Calculated properties

| Crystal | Space group | System | Theory | Remark | Result |
|---|---|---|---|---|---|
| α-Al2O3 | R-3c, no. 167 | (C_Al + C_Al) complex, charge +3, spin 1/2, about C1 symmetry, nucleus: O with 4 Al at 1.87 to 2.05 Å, 2.47 Å from the atom with the most spin | hybrid DFT (HSE06) | - | isotropic hyperfine parameter a for ¹⁷O -18.6 MHz; axial component of the ¹⁷O hyperfine tensor, (A∥ − A_iso)/2 -23.1 MHz; ¹⁷O quadrupole coupling constant 0.91 MHz; asymmetry parameter η 0.87; net unpaired spin inside the atomic Voronoi polyhedron 0.131 electrons; local s-channel spin population (PAW-sphere projection) 0.003 electrons |
| AlMo3 | Pm-3n, no. 223 | freestanding (110) thin film (t = 0.61 nm), slab of 7 atomic layers cleaved to leave Mo 0.87 Å above the underlying Al plane on each face | PBEsol on rescaled r2SCAN geometries | functionals differ widely on its moments | largest atomic moment, m_max 0.00 Bohr magnetons |
| HfO2(-111) (monoclinic, hydroxylated, terminal OH 2.3/nm², bridging OH 2.3/nm²) | - | band of the antisymmetric Mo-F stretch of F bonded to Mo (one mode per cell) at the reacting site after the step O-H* + MoF6 → O-MoF5* + HF, in-plane cell area of 1.3 nm² | r2SCAN+rVV10 | other bonds also changed, which the equation doesn't show; the product may have lower forms | d_avg of the bonds involved in the stretching mode 1.843 Å; Cartesian IFC between the bonded atoms in the bond direction 23.5 eV/Å² |
| α-cristobalite SiO2(101) at a hydroxyl coverage of 4.9 nm⁻² (one OH per silanol Si) | - | reaction O-InEt2* + NH3 → O-InEt(NH2)* + C2H6 (co-reactant's ligand exchange; following O-H* + InEt3 → O-InEt2* + C2H6; the grafted In is bonded to one O and one OH of the surface), in-plane supercell area of 1.63 nm² | transition-state theory on RPBE//r2SCAN+rVV10 | r2SCAN+rVV10 missed its lab check on barriers; a lower path may exist | log10 surface reaction rate constant (s⁻¹, from the adsorbed state, 300 °C) 1.7; log10 surface reaction rate constant (s⁻¹, from the adsorbed state, 400 °C) 3.4 |
| ordered Hf0.5Zr0.5O2 | Pc, no. 7 | (La_Hf + F_O) complex, polar orthorhombic phase, Hf and Zr in alternate (001) planes, charge -1, spin 1/2, on the O site with 1 Hf and 2 Zr at a mean 2.11 Å, about C1 symmetry, nucleus: Zr with 6 O at 2.10 to 2.40 Å and 1 F at 2.16 Å, with the most spin | PBEsol on HSE06 geometries | - | net unpaired spin inside the atomic Voronoi polyhedron 0.338 electrons |
| (100) surface of Si0.5Ge0.5 whose dimers each carry OH on silicon and H on germanium, on alternate sides of the row | - | etch step (*Ge)2(*GeH)Si(OH) + H2O(g) + H2O(g) → (*Ge)(*GeH)Si(OH)2 + *GeH + H2O(g) (H2O breaking the Si-Ge back bond, with a second H2O as the proton's relay), at the silicon atom that originally has one 1.66 Å Si-O bond and 2.39, 2.39 and 2.46 Å Si-Ge bonds, losing the 2.39 Å bond, 1.22 nm² per cell | HSE06-D3(BJ)//r2SCAN+rVV10 with a ωB97M-V cluster correction | not checked against measurements; one random arrangement of the alloy | pre-reaction coadsorption energy of the two molecules (negative values indicate binding) -1.23 eV; E_rxn (non-interacting products minus non-interacting reactants) -0.43 eV; reaction energy from separated reactants to adsorbed products -0.92 eV; desorption energy E_des of the volatile product 0.50 eV |
| β-Si3N4(0001) with 6.0 Cl and 6.0 NH per nm² | - | etch step (*N)2(*NH)SiCl + HCl(g) → (*N)(*NH)SiCl2 + *NH (HCl breaking the Si-N back bond (to *N)), 1.50 nm² cell | rev-vdW-DF2//r2SCAN+rVV10 | r2SCAN+rVV10 missed its lab check on barriers; a higher saddle may lie on the way; the saddle covers only a later part of the step; the saddle may be that of another motion | barrier height ΔE‡ above the adsorbed pre-reaction complex 2.59 eV; barrier height relative to the separated reactants 2.43 eV |
| reaction SiH3N(CH3)2* → N(CH3)2* + SiH3* on Si-terminated PtSi(011) (axes b < a < c) precovered with 3.8 PF3 per nm² | - | in-plane cell area 1.58 nm² | harmonic transition-state theory on r2SCAN+rVV10//rev-vdW-DF2 | the same calculation in rev-vdW-DF2 missed its lab check on clean surfaces' barriers; the layer rearranges into a lower form than its reference; the barrier may be far too high, as the path may not begin at the reactant's lowest pose; counts from the reactant's rearranged layer; the top may be too high, as its layer is in a higher form than the reactant's; may be too fast, as any rise to the separated fragments isn't counted | log10(k_1/s⁻¹), forward step, T = 200 °C 1.6; log10(k_1/s⁻¹), forward step, T = 300 °C 3.5; log10(k_1/s⁻¹), forward step, T = 400 °C 4.9 |